Task: estimate the r2SCAN result for D022 titanium trialuminide.
Answer: resistivity at 300 K 9.6 μΩ cm
In experiments on TiAl3 (I4/mmm), the resistivity is 20 μΩ cm (film, approximate value).

Q: What does r²SCAN+rVV10 give for AuBiSr2 [No. 139]?
A: The volume is 31.2 Å³/atom.

Q: What does r²SCAN+rVV10 give for LiCd2InTe4 [I-42m]?
A: The calculated least direct gap is 1.62 eV.

Q: What does r2SCAN give for AgORb [No. 139]?
A: The static dielectric constant is 6.1.

Task: estimate the r2SCAN result for tricalcium diantimonide [No. 164].
Answer: formation energy -1.20 eV/atom
Experimentally, it has a formation enthalpy of -728 kJ/mol (La2O3 type (D5_2), 298 K).

Task: estimate the PBEsol result for Al2MgPt2 [No. 164].
Answer: magnetic moment 0.00 μB/atom

Task: estimate the r²SCAN+rVV10 result for Rb3TaS4 [Pnma].
Answer: density 3.72 g/cm³, energy above competing phases -209 meV/atom and cohesive energy 4.37 eV/atom

Q: What does r²SCAN with spin-orbit coupling give for InTe [P-3m1]?
A: The inversion energy by r2SCAN (negative if inverted) is 0.47 eV.